DFT results

| crystal | symmetry | method | remark | result |
|---|---|---|---|---|
| K2FeF4 | I4/mmm | HSE06 | - | computed least direct gap 3.58 eV |
| tetragonal Sr$_2$Cu$_3$O$_4$Cl$_2$ | I4/mmm | r2SCAN+rVV10 | - | computed least direct gap 1.27 eV |
| tetragonal AlBAs$_2$ | I-42d | HSE06 | - | computed least direct gap 1.46 eV |
| KH3PO4F | P3 | r2SCAN+rVV10 | - | computed least direct gap 6.79 eV |
| EuPO4 | I41/amd | r²SCAN | - | computed least direct gap 0.38 eV |
| Li3LuF6 | R-3 | r²SCAN | - | computed least direct gap 7.38 eV |
| monoclinic LaEr$_3$S$_6$ (lanthanum erbium sulfide) | P2$_1$/m | r²SCAN | 4f levels left out | computed least direct gap 1.36 eV |
| orthorhombic Rb$_2$CoO$_3$ (rubidium cobalt oxide) | Cmme | HSE06 | - | computed least direct gap 3.09 eV; density 3.79 g/cm³ |